Simulation summary

Calculations on an O atom (neighbours Zn at 2.08 Å (which has 4 O), Ga at 2.13 Å (4 O), In at 2.16 Å (6 O), In at 2.17 Å (5 O); 2.52 Å from the defect) at interstitial H (charge -1; as H on metal; nearest metals Ga at 1.6 Å, Zn at 1.8 Å, Zn at 2.5 Å, Ga at 2.6 Å and Zn at 2.7 Å) in a-InGaZnO4 model prepared by cooling at 3 K/ps with LAK on r2SCAN geometries (remark: such values missed their lab check; a learned potential made the glass; usually not the lowest form at this charge) yield a ¹⁷O QCC (C_Q) of 3.79 MHz and an electric field gradient asymmetry parameter of 0.87.